La5CS4 [I4/m]
functional: MACE-MPA-0 (machine-learned potential)
minimum optical phonon frequency ω_min at the Γ point (imaginary modes negative): -64.56 cm^-1

SrSiAs₂O₈ [C2/m]
functional: SevenNet-l3i5+D3(BJ) (machine-learned potential)
minimum optical phonon frequency ω_min at the Γ point (imaginary modes negative): 42.76 cm^-1

Sr₂Au₂Ge₃ [Cmcm]
functional: PBEsol
minimum optical phonon frequency ω_min at the Γ point (imaginary modes negative): -26.75 cm^-1

MgZn4Se4Te [Imm2]
functional: PET-OMat-S (machine-learned potential)
minimum optical phonon frequency ω_min at the Γ point (imaginary modes negative): 42.15 cm^-1

VAgAl₂ [P4/mmm]
functional: PBEsol
minimum optical phonon frequency ω_min at the Γ point (imaginary modes negative): 82.68 cm^-1

Zr2TiSe3Te3 [Cm]
functional: rVV10
minimum optical phonon frequency ω_min at the Γ point (imaginary modes negative): 45.72 cm^-1

TaRh₂Al [I4/mmm]
functional: PBEsol
minimum optical phonon frequency ω_min at the Γ point (imaginary modes negative): 138.0 cm^-1

PtInF₆ [C2/m]
functional: optB88-vdW
minimum optical phonon frequency ω_min at the Γ point (imaginary modes negative): 62.64 cm^-1

Sc₃HfC₂S₂ [P3m1]
functional: PET-OMat-S (machine-learned potential)
minimum optical phonon frequency ω_min at the Γ point (imaginary modes negative): 91.03 cm^-1

Sc6CN2 [C2/m]
functional: PET-OMAD-S (machine-learned potential)
minimum optical phonon frequency ω_min at the Γ point (imaginary modes negative): 162.8 cm^-1

YScRhPt [P4mm]
functional: PET-OMAD-S (machine-learned potential)
minimum optical phonon frequency ω_min at the Γ point (imaginary modes negative): 88.43 cm^-1

LaAgInGa [F4̄3m]
functional: PBEsol
minimum optical phonon frequency ω_min at the Γ point (imaginary modes negative): 95.26 cm^-1